According to PBEsol, a (010)-cut slab of nickel monosilicide (NiSi) (roughly 8 Å in thickness, outermost Ni sites occupied by Co) has a calculated band gap of 0.00 eV.
At the LDA level, trigonal WSiC₂ (P3m1) shows a density of states within about 0.4 eV of the Fermi level of 0.343 states/eV per atom.
According to PBE, the (100) facet of orthorhombic gadolinium scandium oxide (GdScO₃) (Pnma) (11.5 Å thick film) has a net magnetic moment of 1.40 μB per atom.
At the PBEsol level, an atomically thin sheet of Sn₃MgO₄ (remark: doubtful) shows an ionization potential of 4.76 eV.
According to PBE, the (112̄0) facet of AlB2-type magnesium diboride (4.6 Å thick film) has a mean distance to the nearest neighbour of 1.914 Å, a distance between the film's outermost nuclei of 3.352 Å and a shortest distance between two atoms of 1.604 Å.
At the PBEsol level, cobalt incorporated on the ruthenium sublattice (CoRu) (next to 3 Pt and 9 Ru) in trigonal Ru₂RhPt (P3m1) (doped with 6.25% cobalt) shows a lattice constant a of 2.698 Å, a lattice constant c of 17.43 Å, a mean distance from the doped site to its 12 nearest neighbours of 2.664 Å and a change in volume per atom of -0.643 %.
According to PET-OMat-S (machine-learned potential), MnNiTe2 (R-3m) has an elastic constant C44 of 39.33 GPa.
At the HSE06@PBE level, the (001) surface of Na3HF2 (C2/m) (19.0 Å film) shows a calculated smallest direct gap of 4.726 eV.
According to revPBE, Mg substituting for Au (next to 2 Ag, 6 Au and 4 Pd) in PdAu2Ag (P2/m) (25% Mg) has a density of states within about 0.4 eV of the Fermi level of 0.262 states/eV per atom.
According to PBE+D3(BJ), a neutral nitrogen vacancy defect (VN) in wurtzite gallium mononitride (36-atom supercell, Ga-rich conditions) (remark: doubtful: it includes the strain energy of another functional's geometry) has a formation energy of 2.77 eV.
According to MACE-MPA-0 (machine-learned potential), the (001) surface of IrPt2 (Immm) (4.2 Å film) has a surface energy of 2.00 J/m².
According to LDA, the (001) facet of orthorhombic CrGeTe₂ (Pnnm) (4.0 Å thick film) has a density of states within about 0.2 eV of the Fermi level of 0.318 states/eV per atom, a spin polarisation near the Fermi level of 99.43 % and a largest spin moment on one atom of 3.760 μB.
At the PBE level, Ge substituting for Sb in InAlSb2 (P-4m2) (1 in 16) (remark: doubtful: it includes the strain energy of another functional's geometry) shows a substitution energy of 0.71 eV.
According to PET-MAD-S 1.6+D3(BJ) (machine-learned potential), HfSSe (P3m1) has a formation energy of -1.72 eV per atom.
According to PBEsol, the (10-10) surface of Al5GaAs6 (P31m) (6.1 Å film) (remark: doubtful: it includes the strain energy of another functional's geometry) has a surface energy of 0.79 J/m².
At the LDA level, an atomically thin sheet of trigonal ordered PtSe₁.₅Te₀.₅ (P3m1) (1 monolayer) (remark: doubtful) shows an ionization potential of 5.21 eV.
At the PBEsol level, the (010) surface of NbVO5 (Cm) (5.6 Å film) shows an ionization potential of 6.51 eV.
According to LDA, a neutral selenium vacancy defect (VSe) in bulk Janus 2H-MoSSe (24-atom simulation cell) has a calculated gap between filled and empty levels of 0.127 eV.
At the PBE level, rhombohedral Li₂Mg₄PtNi (R3̄m) shows a lattice constant a of 4.520 Å and a lattice constant c of 22.12 Å.
At the vdW-DF-C09 level, aluminum incorporated on the silicon sublattice (AlSi) (next to 4 Ge) in orthorhombic ordered Si₀.₅Ge₀.₅ (Amm2) (biaxially strained by -1.2% in the (100) plane ({110} in cubic notation), 25% replaced by aluminum) shows a calculated gap between filled and empty levels of 0.000 eV.
According to LDA, the (112̄0) facet of trigonal InAl₂N₂As (P3m1) (8.7 Å thick film) has a work function of 4.51 eV.
At the PBE level, the (101̄0) facet of rhombohedral CoAg (R3̄m) (5.5 Å thick film) shows a work function of 4.41 eV.
According to PBE, the (100) surface of La2NiS4 (I4/mmm) (4.7 Å film) has a work function of 5.21 eV.
At the r2SCAN level, a neutral antimony-on-indium antisite defect (SbIn) in orthorhombic In₂Ga₄P₃Sb₃ (Pmm2) (supercell size: 24 atoms, reference: pure elements) shows a formation energy of 1.87 eV.